{"compound": "Ca3Ni2Ga9", "space_group": "Immm", "method": "r2SCAN", "average Ca Bader charge [e]": 1.34, "average Ni Bader charge [e]": -0.45, "average Ga Bader charge [e]": -0.35}
{"compound": "ZrTi2InC", "space_group": "P4/mmm", "method": "r2SCAN", "ε2 at 3 eV excluding the intraband (Drude) term": 17, "ε2 at 5 eV excluding the intraband (Drude) term": 11}
{"compound": "ordered Ta0.75Nb0.25V2", "space_group": "P3m1", "method": "r2SCAN", "average Ta Bader charge [e]": 0.19, "average Nb Bader charge [e]": 0.45, "average V Bader charge [e]": -0.13}
{"compound": "P2Se", "space_group": "C2/m", "method": "r2SCAN+rVV10", "energy offset between the first and second valence bands [eV]": 1.04}